First-principles data

ZnMgCl$_{4}$ in #12, ultrathin sheet, 1 layer / SevenNet-0+D3(BJ) (machine-learned potential) / cleaving energy: 0.2 J/m^2
MoTaSe$_{2}$Te$_{2}$ in #187, neutral native tellurium interstitial, 24-atom cell / rev-vdW-DF2 (remark: doubtful: the cells may differ in a second way, such as a distortion that only some of them made, so their differences needn't come from the stated change) / near-Fermi-level density of states (DOS, window half-width ≈ 0.4 eV): 0.382 states/eV per atom
In$_{4}$N$_{3}$P in #215, neutral phosphorus vacancy, 32-atom cell, from the pure elements / SevenNet-l3i5+D3(BJ) (machine-learned potential) / formation enthalpy: 1.3 eV
Ti$_{7}$ZrN$_{4}$ in #38, neutral titanium vacancy (site 3 of 4), 24-atom cell, from the pure elements / r2SCAN / formation enthalpy: 3.9 eV
ZnMgO$_{2}$ in #46, neutral oxygen vacancy (next to 1 Mg and 3 Zn), 32-atom cell, from the pure elements / MACE-MPA-0 (machine-learned potential) / formation enthalpy: 4.8 eV
C15 Laves phase Pd$_{2}$Ba, gold-for-palladium substitution, 1 in 16 / MACE-MPA-0 (machine-learned potential) / ΔE$_{sub}$: -0.2 eV
(11-20)-oriented GaInAsSb surface in #156, 6.6 Å film / PBE+D4 (remark: doubtful: it includes the strain energy of another functional's geometry) / surface energy: 0.6 J/m^2
B3 HfN, oxygen-for-nitrogen substitution, 1 in 16 / PBEsol / unit-cell parameter a: 4.861 Å / average of the 4 shortest interatomic distances from the doping site: 2.137 Å / volume change per atom: -0.027 %